Computed values

| Formula | Symmetry | Case | Theory | Remark | Result |
|---|---|---|---|---|---|
| elementary step Ta(CH₃O)₅* + * → Ta(CH₃O)₄* + CH₃O* on Si-terminated TaSi₂(101̄2) | - | - | RPBE//rev-vdW-DF2 | this method puts whole depositions too far uphill | ΔrE for separately adsorbed species -1.53 eV |
| Σ9 (111)/(-1-15)[1-10] asymmetric tilt grain boundary in bcc Ta | - | - | RPBE | the same calculation in r2SCAN missed its lab check; may depend on the cell's size | γGB 1.293 J m⁻² |
| COS adsorbed on bare NiSi(010), in the setting Pnma, whose b is the shortest axis | - | coverage 0.89 per nm², intact | rev-vdW-DF2 | the thin slab distorts; the surface is metastable, as it has a lower form | shortest C-Si bond length between adsorbate and surface 1.91 Å |
| Ir(111) with adsorbed CF₃C(O)₂CHC(CF₃)O | - | - | rev-vdW-DF2 | - | minimum adsorbate–surface O–Ir distance 1.99 Å; minimum adsorbate–surface C–Ir distance 2.14 Å; largest O-C bond length inside the adsorbate 1.38 Å; longest intra-adsorbate C-C bond length 1.60 Å; largest C-F bond length inside the adsorbate 1.36 Å |
| tetragonal (P42/nmc) ZrO2 with Ga on 6.25% of the cation sites and Nb on 6.25% of the cation sites | - | stress-free, one quasi-random Zr28Ga2Nb2O64 cell | r2SCAN | the same calculation in r2SCAN+rVV10 missed its lab check; the tetragonal cell is distorted, and is tetragonal only on average; the cell is held, and may deform if free | ⟨ε^S⟩, static relative permittivity 50.7; lowest principal static dielectric constant at constant strain 17.8; intermediate principal clamped static permittivity ε^S 56.0; maximum principal value of the clamped static dielectric tensor (constant strain) 78.2 |
| the gas-phase dissociative electron attachment e⁻ + Al(MeCp)Me → AlMe + MeCp⁻ | - | - | B2GP-PLYP-D3(BJ)//ωB97X-D3(BJ) | not checked against measurements | thermodynamic threshold (T = 0 K) 0.30 eV |
| amorphous AlN | - | one H2 molecule, at one cell's bottleneck, in a ring of 4 Al and 4 N atoms, centred 1.72 Å from the nearest atom of the undisturbed glass, closest contact H to N 1.65 Å, at the transition state | r2SCAN+rVV10 | a learned potential made the glass; for the intact gas, which may also react with the glass | atoms-in-molecules (AIM) net molecular charge -0.18 e; molecular bond length d 0.761 Å; maximum atomic displacement of the glass 0.31 Å; strain energy E_strain of the host glass 0.71 eV |
| a-HfO₂ with a surface OH coverage of 6.7 per nm² | - | reaction C4H12NSi* + H2O → C4H13NOSi + H* at a full inhibitor layer of bis(dimethylamino)dimethylsilane (bound by SiMe2(NMe2)2 + H* → SiC4H12N* + C2H7N; 1.7 per nm²), 1.19 nm² supercell, gas pressure 10 Pa | transition-state theory on HSE06-D3(BJ)//r2SCAN+rVV10 | r2SCAN+rVV10 missed its lab check on layers' densities and losses; one patch of a glass that a learned potential made; the saddle covers only part of the step; with estimated vibrations | log k (base 10, k in s⁻¹) for the surface reaction from the adsorbed state at 250 °C -3.1 |
| amorphous phase of InGaZnO₄ (3 K/ps quench) | - | O atom (bonded to 2 In, 1 Ga and 1 Zn; 3.28 Å from the defect) at an O vacancy (charge +2; the missing O was bonded to 2 In, 1 Ga and 1 Zn; nearest metals In at 2.4 Å, In at 2.5 Å, Zn at 2.5 Å, Ga at 2.9 Å and Ga at 3.4 Å) | r2SCAN | such values missed their lab check; a learned potential made the glass | NQCC C_Q for ¹⁷O 4.27 MHz; electric field gradient asymmetry parameter 0.52 |
| D03 LaMg₃ | - | at the r2SCAN equilibrium geometry | HSE06 + Boltzmann transport with a constant mean free path | not checked against measurements | [ρ(B) − ρ(0)]/ρ(0) (orbital, B ⊥ J, mean of three axes, Bλ = 100 T nm) 0.44 %; [ρ(B) − ρ(0)]/ρ(0) (orbital, B ⊥ J, mean of three axes, Bλ = 1000 T nm) 21 %; ordinary (orbital) longitudinal magnetoresistance averaged over three axes at a field–mean-free-path product of 100 T nm 0.49 %; ordinary (orbital) longitudinal magnetoresistance averaged over three axes at a field–mean-free-path product of 1000 T nm 24 % |
| gas-phase dissociative ionization e⁻ + Cu(nacnac)(CO) → Cu(nacnac) + CO⁺ + 2 e⁻ | - | nacnac: N,N'-dimethyl-2,4-pentanediiminato | PBE0-D3(BJ)//ωB97X-D3(BJ) | not checked against measurements | thermodynamic threshold (T = 0 K) 15.43 eV |
| reaction ZnCl₂(cr) = ZnCl₂(g) | - | P42/nmc, layered, Z(primitive) = 2 | rev-vdW-DF2 | this method missed its lab check on differences between like compounds; probably too high, as the crystal has no thermal expansion or disorder | Δ_subS at 298 K and 1 bar 165 J/(mol K) |
| splitting of Mo(C₂H₄)(CO)⁺ in vacuum into neutral Mo(CO) and the C₂H₄ cation | - | - | ωB97M-V//ωB97X-D3(BJ) | not checked against measurements; a ground state's spin is unsure | E_diss at 0 K 5.50 eV |
| a-SiO₂ with a surface OH coverage of 4.1 per nm² | - | reaction O-H* + RuCp2 → O-Ru(C5H5)* + CpH (RuCp2 = bis(cyclopentadienyl)ruthenium) at a full inhibitor layer of trimethoxy(propyl)silane (bound by Si(nPr)(OMe)3 + H* → SiC5H13O2* + CH4O; 2.8 per nm²), less one molecule per cell,, 1.45 nm² supercell, gas pressure 10 Pa | transition-state theory on r2SCAN+rVV10 | not checked against measurements; one patch of a glass that a learned potential made; the slab has a lower form; with estimated vibrations | Arrhenius activation energy of the surface reaction starting from the adsorbed state at 250 °C 2.42 eV; log10 of the forward prefactor in s⁻¹ at 250 °C, with the adsorbed state as the initial state 11.6; log k (base 10, k in s⁻¹) for the surface reaction from the adsorbed state at 250 °C -11.8; common logarithm of the rate coefficient for the reverse process (per second) at 250 °C 5.0; Arrhenius activation energy of the gaseous product's desorption step, 250 °C 0.92 eV; base-10 logarithm of the Arrhenius A factor for release of the gaseous product from the surface, in s⁻¹, at 250 °C 18.0 |
| gaseous InH2(NH3) | - | name: amminedihydridoindium | ωB97M-V//ωB97X-D3(BJ) | not checked against measurements | vertical IE 6.52 eV; adiabatic ionisation potential (AIP) 5.58 eV; EA_v 0.27 eV; adiabatic electron affinity (AEA) with the anion as a loose complex of fragments 1.02 eV; VDE (anion optimizes to a loose complex of fragments) 1.91 eV |
| GaN (gallium(III) nitride) | - | H–S defect pair (Hᵢ–S_N), charge 0, Cs symmetry, local vibrational mode: the 3rd highest of 3 | PBEsol at r2SCAN's lattice | - | wave number within the harmonic approximation 1158 1/cm |
| the Lu-rich antiphase boundary on (1 0 0) with displacement vector 1/2[1 -1 0] in L12 Al3Lu | - | - | r2SCAN | not checked against measurements | APB energy, Al-rich limit (μ_Al of elemental Al) 1.080 J m⁻² |
| non-crystalline In-Zn oxide of metal composition In:Zn = 1:3 | - | O atom (bonded to 1 In and 4 Zn at 2.00 to 2.34 Å), no defects, quench #2 | r2SCAN with semicore states | such values missed their lab check; a learned potential made the glass | NQCC C_Q for ¹⁷O 2.38 MHz |
| gas-phase dissociative ionization e⁻ + iPr-amd → CH3CHNC(CH3)NCH(CH3)2⁺ + CH3 + 2 e⁻ | - | parent molecule: the neutral radical of the N,N'-diisopropylacetamidinato ligand | B2GP-PLYP-D3(BJ)//ωB97X-D3(BJ) | not checked against measurements | thermodynamic threshold (T = 0 K) 8.91 eV |
| hydrogenated amorphous silicon carbonitride (SiCN:H) with 39% H (modelled as Si36N22C28H54) | - | reaction Si-CH3 + HBr → Si-Br + CH4 of one molecule with one Si-CH3 bond, at one 1.86 Å bond picked as typical, with the attacked Si bonded to 2 N and 2 C, and the leaving C to 3 H and 1 Si at angles of 110°, 111° and 112° to the bond, in the product | r2SCAN+rVV10 | the glass is a bond-switching model | QTAIM charge of the attacked Si center 2.92 e; AIM charge on the bromine atom from the reactant molecule -0.73 e |
| the gas-phase insertion SiH(CH3)3 + SiHCl → CH3Si(CH3)2SiH2Cl | - | - | ωB97X-D3(BJ) | - | silicon–hydrogen distance across the broken bond in the product 3.24 Å; Mayer bond order of the broken Si-H bond in the product 0.00; Si-Si distance (new bond in the product) 2.33 Å; Si-Si Mayer bond order (new bond in the product) 0.91; d(Si–H) of the new bond in the product 1.49 Å; Mayer bond order of the new Si-H bond in the product 0.94 |
| near-interface V_O, amorphous SiO₂ on 1L MoS₂ | - | 2.5 Å into the amorphous SiO2 from interface 1, total charge 0, reaction: Si-Si + H2 → Si-H + H-Si | RPBE | one path at one site in one model; not checked against measurements | forward activation energy 2.11 eV; barrier height for the reverse reaction 3.33 eV; energy of the final state relative to the initial state -1.22 eV |
| CH₂ + N channel of gas-phase H₂CN dissociation | - | parent molecule: methaniminyl radical | B2GP-PLYP-D3(BJ)//ωB97X-D3(BJ) | not checked against measurements | bond dissociation energy at 0 K 6.30 eV |
| CuAl | #12 | Cu vacancy, mult. 4, site sym. m, lowest such form obtained, beta = 125° | RPBE + dilute-defect thermodynamics | the same calculation in r2SCAN missed its lab check on diffusion in compounds | effective defect formation energy E_f,eff from the local Arrhenius slope of concentration at 300 °C, stoichiometric compound 0.33 eV; E_f^eff (300 °C, 0.2 at.% excess Al) 0.07 eV; E_f^eff (300 °C, 0.2 at.% excess Cu) 0.50 eV |